Simulation summary

With r²SCAN, we obtain for Ti3Te [Pm-3n] (uniaxial ε_[001] = +2%, ε⊥ = 0) an average nearest-neighbor distance of 2.670 Å, a minimum first-shell coordination distance d_min of Te of 2.901 Å and a longest Te bond length in the first coordination shell of 2.938 Å.
With r²SCAN, we obtain for NbCu2CoAl2 [Pmma] (+2% uniaxial strain along [010], other dimensions held) an average nearest-neighbor distance of 2.504 Å, a minimum first-shell coordination distance d_min of Cu of 2.461 Å and a longest Cu bond length in the first coordination shell of 3.033 Å.
Calculations on Co5Al [P-62m] (+2% equibiaxial strain in (0001), other strain components zero) with GGA-PBEsol yield an average nearest-neighbor distance of 2.480 Å, a minimum first-shell coordination distance d_min of Al of 2.506 Å and a longest Al bond length in the first coordination shell of 2.529 Å.
Calculations on RuO2 [C2/m] (+1% equibiaxial strain in (001), other strain components zero) with r²SCAN yield an average nearest-neighbor distance of 1.949 Å, a minimum first-shell coordination distance d_min of O of 1.927 Å and a longest O bond length in the first coordination shell of 2.005 Å.
Calculations on BaCrV2O8 [P-3m1] (on the lattice of BaMoV2O8) with r²SCAN yield an average nearest-neighbor distance of 1.823 Å and an average nearest-neighbor distance at the 6-coordinate Cr site of 1.909 Å.
With HSE06+D3, we obtain for Sc2H2FBr3 [P3m1] (shear strain of +2.25% between the [11-20] and [0001] directions) an average nearest-neighbor distance of 2.323 Å, a minimum first-shell coordination distance d_min of Br of 2.736 Å and a longest Br bond length in the first coordination shell of 2.993 Å.
With HSE, we obtain for Ag2SnSSe2 [Cmc21] (+1.12% shear strain between [010] and [100]) an average nearest-neighbor distance of 2.526 Å, a minimum first-shell coordination distance d_min of Ag of 2.607 Å and a longest Ag bond length in the first coordination shell of 2.715 Å.
With GGA-PBEsol, we obtain for ZrNb3AlN5 [Imm2] (same cell size and shape as ZrNb3CrN5) an average nearest-neighbor distance of 2.139 Å and an average nearest-neighbor distance at the 6-coordinate Al site of 2.085 Å.